| Compound | Symmetry | Case | Functional | Remark | Result |
|---|---|---|---|---|---|
| chalcopyrite LiGaTe₂ | - | mobile holes (h⁺) | HSE06+SOC | - | peak relaxation-time-normalized power factor at room temperature with S at least 100 μV K⁻¹ in absolute value 4.9 ×10¹⁰ W/(m K² s) |
| Sr₃Bi₂ | No. 148 | for T = 600 K | r2SCAN+rVV10 | - | phonon frequency at which cumulative κ_lat reaches 50% of the total 25 cm-1; phonon frequency at which cumulative κ_lat reaches 90% of the total 66 cm-1 |
| Cs2SiP2 | Ibam | electrons | HSE06+SOC | - | peak thermoelectric power factor per relaxation time at room temperature 22 ×10¹⁰ W/(m K² s); peak thermoelectric power factor per relaxation time at 600 K 47 ×10¹⁰ W/(m K² s); peak thermoelectric power factor per relaxation time at 900 K 64 ×10¹⁰ W/(m K² s) |
| wurtzite AlP | No. 186 | mobile holes (h⁺) | r2SCAN+SOC | - | Seebeck coefficient (1e+18 cm⁻³ doping, 300 K) 539 μV K⁻¹; Seebeck coefficient (1e+19 cm⁻³ doping, 300 K) 344 μV K⁻¹; Seebeck coefficient (1e+20 cm⁻³ doping, 300 K) 166 μV K⁻¹; Seebeck coefficient (1e+21 cm⁻³ doping, 300 K) 56 μV K⁻¹ |
| TiMnRhGe | No. 216 | - | r²SCAN | - | vibrational Helmholtz energy A_vib at 50 K 40 meV per atom; vibrational Helmholtz energy A_vib at 100 K 39 meV per atom; vibrational Helmholtz energy A_vib at 200 K 26 meV per atom; vibrational Helmholtz energy A_vib at 298 K 4 meV per atom; vibrational Helmholtz energy A_vib at 600 K -106 meV per atom; vibrational Helmholtz energy A_vib at 1000 K -311 meV per atom |
| PdAs₂ | No. 15 | - | r²SCAN | without LO-TO splitting | highest optical phonon frequency at Γ 266 cm-1 |
| K₂Li(NH₂)₃ | No. 84 | - | r²SCAN | - | position of the strongest infrared absorption band 409 cm-1; IR intensity of the most intense mode 407 km/mol; total infrared absorption intensity 2609 km/mol; highest polar LO phonon frequency 3456 cm-1 |
| inverse perovskite Ba₃GeO | No. 62 | - | r2SCAN+SOC | The undoped crystal's own electrons and holes change the coefficient by 10 μV/K or more up to 10¹⁹ per cm³ at 600 K and up to 10²⁰ at 900 K, and the second set's often at heavier doping and lower temperature too. Those values hang on the gap, and on giving electrons and holes the same relaxation time. r2SCAN usually makes a gap too narrow. HSE06 gives these bands a gap of 0.57 eV | c-axis electrical conductivity per relaxation time σ/τ of the undoped material at room temperature 0.00031 ×10¹⁸ per Ω m s; c-axis electrical conductivity per relaxation time σ/τ of the undoped material at 600 K 0.069 ×10¹⁸ per Ω m s; c-axis electrical conductivity per relaxation time σ/τ of the undoped material at 900 K 0.58 ×10¹⁸ per Ω m s |
| BaSrAg2Te2F2 | P4mm | - | r²SCAN | - | highest polar LO phonon frequency 326 cm-1 |
| 6H-SiC | No. 186 | carbon 1s core state, reference: graphite, in space group 194 | r²SCAN | - | EB measured from E_VBM 281.58 eV; ΔBE -2.82 eV; initial-state shift -2.68 eV; screening contribution to ΔEB -0.13 eV |
| Sr₂V₂O₇ | No. 12 | - | r²SCAN | - | position of the strongest infrared absorption band 752 cm-1; IR intensity of the most intense mode 3114 km/mol; total infrared absorption intensity 9590 km/mol; highest polar LO phonon frequency 965 cm-1 |
| TbPtSn | No. 62 | - | r²SCAN | - | ħω_ph at 50% of cumulative ρ(77 K) 8.9 meV |